At the rev-vdW-DF2 level, GeNb3Si2Ti3 (space group P-62m) (remark: doubtful: it includes the strain energy of another functional's geometry) shows a formation energy of -0.61 eV per atom. At the DFT (LDA) level, a neutral H interstitial in Sr2FePbO6 (space group P21/c) (40-atom cell) (remark: not the ground state) shows a density of states within about 0.4 eV of the Fermi level of 0.345 states/eV per atom, a spin polarisation near the Fermi level of -37.95 %, a net spin moment of the cell of 14.13 μB and a largest spin moment on one atom of 3.012 μB.